At the transition-state theory on r2SCAN+rVV10 level, the reaction O-H* + Ru(acac)3 → O-Ru(acac)2* + Hacac (Ru(acac)3 = tris(acetylacetonato)ruthenium) at a full inhibitor layer of bis(dimethylamino)dimethylsilane (bound by SiMe2(NMe2)2 + H* → SiC4H12N* + C2H7N; 2.1 per nm²), less one molecule per cell, on OH-terminated amorphous SiO₂ (4.1 OH nm⁻²) (10 Pa gas pressure, 1.45 nm² cell) (remark: not checked against measurements; one patch of a glass that a learned potential made; the reference layer relaxed to a lower form; the slab has a lower form; with estimated vibrations) shows a log10 of the frequency factor for desorption of the gaseous product in s⁻¹ at 250 °C of 19.1.